DFT results

The reaction Ge2H6(g) + H* → GeH3* + GeH4(g) (exchange with a surface group; the two bonds swap partners) at a surface Si atom on biaxially strained H-covered Si(001)-(2×1), ε = −3.0% (surface cell area 2.22 nm²) was studied in transition-state theory on rev-vdW-DF2//r2SCAN+rVV10 (remark: not checked against measurements; a lower path may exist), where its base-10 logarithm of the per-site rate (s⁻¹, per free site) of barrier crossing from the gas at 1 Torr and 400 °C equals -14.8, its base-10 logarithm of the per-site rate (s⁻¹, per free site) of barrier crossing from the gas at 1 Torr and 600 °C equals -10.7, its base-10 logarithm of the per-site rate (s⁻¹, per free site) of barrier crossing from the gas at 1 Torr and 800 °C equals -8.0, its base-10 logarithm of the per-site rate (s⁻¹, per free site) of barrier crossing from the gas at 1 Torr and 1000 °C equals -6.2, its log10(k/s⁻¹) from the adsorbed state at 400 °C equals -5.6 and its log10(k/s⁻¹) from the adsorbed state at 600 °C equals -1.2.